DFT results

r2SCAN on r2SCAN+rVV10 geometries predicts that one He atom in glassy GeO₂ (at one cell's bottleneck, in a ring of 8 Ge and 8 O atoms, centred 1.98 Å from the nearest atom of the undisturbed glass, closest contact He to O 2.28 Å) (remark: not checked against measurements; a learned potential made the glass) has an E_a for permeation (highest transition state on the easiest route through the glass vs. the free gas) of 0.47 eV and a diffusion barrier (highest point on the lowest-barrier path through the glass, relative to the lowest-energy site) of 0.48 eV.

HSE06+D3(BJ) gives an O vacancy near the interface of amorphous Al₂O₃ on one-layer WSe₂ (3-coordinated site (all Al) in amorphous Al₂O₃, 2.1 Å away from interface 1) (remark: one site in one model) a net spin magnetic moment in charge state +2 of 0.00 μB and a smallest Al-Al interatomic distance across the vacant site (charge state +2) of 3.09 Å.

optB88-vdW//rev-vdW-DF2 gives MoO₂Br₂* + Zn* → MoO₂Br* + ZnBr* over Mo(110) at an Zn precoverage of 14.3 per nm² (slab cell with a surface area of 1.12 nm²) (remark: the same calculation in rev-vdW-DF2 missed its lab check on clean surfaces' barriers; the top lies below the separated reactants or products) a ΔE‡ from the separately adsorbed reactants of -0.06 eV.

DFT-PBEsol predicts that tetragonal (P42/nmc) Hf0.5Zr0.5O2 with C on 3.12% of the anion sites and compensating vacancies on 3.12% of the O sites (stress-free, one quasi-random Hf16Zr16C2O60 cell) (remark: not checked against measurements) has a ⟨ε_∞⟩ of 5.68.

TASK gives the Ga interstitial at the a-SiO₂/a-InGaZnO₄ interface, structural model 2 (0.9 Å past interface 2 into the amorphous InGaZnO₄, for q = +3 bound to 5 O, for q = +1 bound to 3 O + 1 Si) (remark: one site in one model; one charge is only metastable; the glass itself may hold the carrier; includes a wider rearrangement of the stack; not converged with the cell's size; its depth differs with its charge; the same calculation in HSE06 missed its lab check) a Fermi level above the amorphous InGaZnO₄ VBM at which charge states +2 and +1 have equal formation energy of -0.41 eV.

DFT-PBEsol gives the band of the O-H stretch of OH bonded to Ga and Hf (one mode per cell) at the reacting site after the step O-H* + HfCl4 → O-HfCl3* + HCl on OH-terminated amorphous InGaZnO₄ (6.9 OH nm⁻²) (1.2 nm² per periodic cell) (remark: one small patch, and a learned potential made the glass; the product may have lower forms) an average length of the bonds undergoing the stretching vibration of 0.975 Å.

DFT-r2SCAN gives an added P atom in a-WSi₂ (inserted into the largest voids, then relaxed, average over sites) (remark: a learned potential made the glass) an electrons lost by P at the lowest-barrier hop's transition state (Bader analysis) of -1.15 e, a V_Bader(P) at the lowest-barrier saddle point of 17.4 Å3, a magnetic moment on P at the transition state for the lowest-energy-barrier hop of 0 μB and a closest-atom distance from P at the transition state of the lowest-barrier diffusion hop of 2.27 Å.

harmonic transition-state theory on r2SCAN+rVV10//rev-vdW-DF2 gives RuCl₄* dissociating into RuCl₃* and Cl* on Ru/Si-terminated RuSi (CsCl type) (110) precovered with 7.2 CH₃ per square nanometre (slab cell with a surface area of 0.97 nm²) (remark: the same calculation in rev-vdW-DF2 missed its lab check on clean surfaces' barriers; the surface itself rearranges; the layer rearranges into a higher form than its reference, and a lower one may exist; the saddle has no imaginary mode on a rigid slab; may be too fast, as any rise to the separated fragments isn't counted; may be bound too weakly, as this method favours another spin) a log10 of the rate constant of the forward reaction in s⁻¹ at 200 °C of 3.0, a log10 of the rate constant of the forward reaction in s⁻¹ at 300 °C of 4.6 and a log10 of the rate constant of the forward reaction in s⁻¹ at 400 °C of 5.8.